Q: What does HSE06 hybrid DFT give for K4Li2AsP in Amm2 (remark: doubtful: it includes the strain energy of another functional's geometry)?
A: The energy of mixing from K2LiAs and K2LiP in the Cmcm structure is 0.595 meV/atom.

Q: What does DFT-LDA give for the (100) facet of ordered InP0.2As0.8 in I-4m2, #119 (6.4 Å film)?
A: The calculated smallest direct gap is 0.829 eV.

Q: What does DFT (PBEsol) give for a neutral Se_i center in anti-PbCl2-type Cs2Se (24-atom cell, Cs-rich)?
A: The formation energy is 3.1 eV.

Task: estimate the PBEsol+D3(BJ) result for Pb substituting for Al (site 1 of 2) in AlF3 in Cmcm (1 in 6).
Answer: net spin moment of the cell 0.998 μB and largest spin moment on one atom 0.328 μB

In the lab, GaN (wurtzite, P63mc) shows an electron affinity of 4.1 eV (298 K).
Q: What does DFT (PBEsol) give for the (110) surface of zinc-blende GaN in F-43m (7.9 Å film)?
A: The electron affinity is 4.3 eV.

Task: estimate the MACE-MPA-0 (machine-learned potential) result for a neutral V_N center (site 1 of 2) in β-Si3N4 (28-atom cell, Si-rich).
Answer: formation energy 2.5 eV

Task: estimate the DFT (PBE) result for a neutral Sr vacancy in Sr2ZrTiO6 in I4/m (40-atom cell).
Answer: calculated widest gap near the Fermi level 2.805 eV and calculated gap between filled and empty levels 0.000 eV

Task: estimate the r2SCAN meta-GGA result for the (100) facet of BSbO4 in I-4, #82 (4.8 Å film).
Answer: calculated smallest direct gap 3.932 eV